r2SCAN ΔSCF on r2SCAN+rVV10 geometries predicts that a surface Co atom (bonded to 9 Co, and to C and O of the adsorbate; 0.1 Å above the adsorbate-free surface's top heavy atom) beside intact adsorbed butanal on Co(0001) (clean surface) (adsorbate coverage of 1.19 per nm²) (remark: its lab check passed, but had no case like this; its calibration, in a metal, may not carry over; about the mean of a spin-split line) has a binding energy of the Co 2p3/2 photoemission line (zero at the Fermi level, calibrated using one measured line) of 778.42 eV.